DFT results

Compound  Space group  Case  Theory  Remark  Highest stable defect charge state [e]  Lowest value of q among the stable charge states [e]
cubic dysprosium oxide  -  Li at an interstitial site (Liᵢ)  r2SCAN with HSE06 band edges  a lower state may be missing; a further charge may be stable  1  0.00
gamma-indium monoselenide  -  Zn at an interstitial site (Znᵢ)  r2SCAN+rVV10 with HSE06 band edges  a further charge may be stable; a lower state may be missing  2  0.00
B-tantalum pentoxide  -  As substitutional on O (As_O), Wyckoff position 8f, coordinated by 2 Ta at 1.92 Å on average  DD-RSH-CAM  a further charge may be stable; this method missed its lab check  5  -1
YAG (Y3Al5O12)  Ia-3d  As on Al's site, on the 16a site with 6 O neighbours at a mean 1.92 Å  DD-RSH-CAM  a further charge may be stable  2  0.00